Simulation summary

Ge on Si's site near the interface of HfO2/SiO2 on Si(001), 0.7 Å into the amorphous SiO2 from interface 2, the first interface of SiO2 with HfO2, at a site bonded to 4 O, Fermi level at the VBM of Si, against Ge and Si
functional: DFT-HSE06
remark: one site in one model; not converged with the cell's size; not checked against measurements
formation energy (charge 0): 3.68 eV

CH2CCHC adsorbed on the Al/Ru termination of RuAl(110)
functional: optB88-vdW//rev-vdW-DF2
remark: the same calculation in rev-vdW-DF2 missed its lab check
formation energy (against CH4(g) and H2(g)): 4.39 eV

CH3O adsorbed on Mo(110) precovered with 1.1 PhMe per nm², lateral cell area: 1.75 nm²
functional: rev-vdW-DF2
remark: this method missed its lab check on clean surfaces
formation energy (against CH4(g), H2O(g) and H2(g)): -0.47 eV

COOH on (211)-oriented iridium with a preadsorbed MeCp density of 1.6 × 10¹⁴ cm⁻², lateral cell area: 1.82 nm²
functional: optB88-vdW//rev-vdW-DF2
remark: the same calculation in rev-vdW-DF2 missed its lab check on clean surfaces
formation energy (against H2O(g), CH4(g) and H2(g)): 0.53 eV